According to transition-state theory on optB88-vdW//r2SCAN+rVV10 (no better than guessing on published processes), the initial uptake of tricarbonyl(trimethylenemethane)ruthenium with no inhibitor on bare Ta(110) versus amorphous SiO2 with 4.1 OH per nm² (precursor at 10 Pa) (remark: r2SCAN+rVV10 missed its lab check on sticking probabilities; first steps on ideal surfaces, not a film's selectivity; one patch of a glass that a learned potential made; the limits are for a further step that takes 1 s or no time; the reference surface relaxed to a lower form; the slab has a lower form; this approach missed its lab check on selectivity; uptake on Ta(110) may be too high) has a minimum log10 ratio of the uptake rate on Ta(110) to that on SiO₂ at 250 °C of 4.7, a minimum log10 ratio of the uptake rate on Ta(110) to that on SiO₂ at 350 °C of 4.8, an upper end of the range of log10(rate on Ta(110) / rate on SiO₂) for uptake at 250 °C of 6.9 and an upper end of the range of log10(rate on Ta(110) / rate on SiO₂) for uptake at 350 °C of 8.7.